Computed values

rev-vdW-DF2 gives CH3C(CH2)CH3* → CH3C(CH2)CH2* + H* on Al/Cu-terminated η2-CuAl(001) (axes b < c < a) (remark: not checked against measurements) a surface reaction energy ΔE, each adsorbate in its own cell of -0.03 eV.
rev-vdW-DF2//r²SCAN+rVV10 gives the etch step F2(g) → 2 F (together on its neighbour Si), with the surface's Ge-Si and Si-H parted, and Ge-H formed (the first reaction of F2 near the Ge-Si dimer bond of (*Si)2(*SiH)GeH) on Si0.5Ge0.5(100) (2×1) reconstruction with one H on each atom of the dimers (1.22 nm² cell, Ge site starting with one 1.54 Å bond to H and 2.40, 2.41 and 2.44 Å bonds to Si) (remark: not checked against measurements; one random arrangement of the alloy; other bonds change too) an energy of reaction, separated reactants to product of -7.15 eV.
r²SCAN+rVV10 predicts that the reaction La-O + HBr → La-Br + H-O of one molecule with one La-O bond in glassy LaAlO3 (2.32 Å bond (low-product choice), La attacked with 6 O neighbours, leaving O with 4 La neighbours at 108°, 112° and 126° to the bond) (remark: this method missed its lab check on reaction energies; a learned potential made the glass; other bonds change too; the search is unsure in glasses with a metal; the molecule falls apart with no barrier; the attacked bond doesn't fully break) has a reaction energy relative to the gas-phase molecule and the pristine glass (negative = exothermic) of -1.29 eV.
optB88-vdW//rev-vdW-DF2 predicts that cleavage of hydrogen from surface-bound CH3NCH2, with CH2NCH2 and H both staying adsorbed, on Ni2Al3(10-11) terminated by aluminum (remark: not checked against measurements) has a surface reaction energy ΔE, each adsorbate in its own cell of 0.21 eV.
optB88-vdW//rev-vdW-DF2 predicts that the reaction BH3* → BH2* + H* on Mo(321) precovered with 1.8 acac per nm² (1.67 nm² cell, acac: acetylacetonate) (remark: not checked against measurements; the layer has a lower arrangement that the search missed) has a surface reaction energy ΔE, each adsorbate in its own cell of -0.54 eV.
optB88-vdW//rev-vdW-DF2 predicts that Ti(cyclo[CCHCHCHCH])Cl3* → TiCl3* + cyclo[CCHCHCHCH]* on the Si/Ti-terminated Ti5Si3(0001) surface (remark: this method puts whole depositions too far uphill; a bond is so stretched that an adsorbate may be little more than its pieces; the program warned about an electronic state) has a surface reaction energy ΔE, each adsorbate in its own cell of -0.46 eV.
r²SCAN+rVV10//rev-vdW-DF2 gives conversion of the ring species cyclo[C(O)CH2CH2CHCHCH2CH2CH]* to cyclo[C(O)CH2CH2CCHCH2CH2CH]* with release of H* onto Pt(111) (remark: not checked against measurements) a surface reaction energy ΔE, each adsorbate in its own cell of -0.14 eV.
optB88-vdW//rev-vdW-DF2 gives the reaction Ru(acac)2(CO)2* → Ru(CH3C(O)CHC(CH2)O)(acac)(CO)2* + H* on Ru(10-11) (acac: acetylacetonate) (remark: this method puts whole depositions too far uphill) a surface reaction energy ΔE, each adsorbate in its own cell of -0.88 eV.
r²SCAN+rVV10//rev-vdW-DF2 predicts that conversion of the ring species cyclo[CH(CH2CH3)CH2CH2CH2CH2]* to cyclo[C(CH2CH3)CH2CH2CH2CH2]* with release of H* onto Ir(100) (remark: not checked against measurements) has a surface reaction energy ΔE, each adsorbate in its own cell of -0.34 eV.
rev-vdW-DF2 predicts that the elementary step AlClI* → AlCl* + I* on the Al/Cu-terminated θ-CuAl2(101) surface (remark: this method puts whole depositions too far uphill) has a surface reaction energy ΔE, each adsorbate in its own cell of -0.21 eV.
rev-vdW-DF2 gives the reaction CH2C(C)CH2* → CH2C(C)CH* + H* on Al-terminated D023-ZrAl3(110) (remark: not checked against measurements) a surface reaction energy ΔE, each adsorbate in its own cell of 0.10 eV.
r²SCAN+rVV10//rev-vdW-DF2 predicts that the decomposition of CH3CNCH3* into CH3CNCH2* and H* over Ni/Si-terminated NiSi(010) (lattice constants ordered b < a < c) (remark: not checked against measurements) has a surface reaction energy ΔE, each adsorbate in its own cell of 0.05 eV.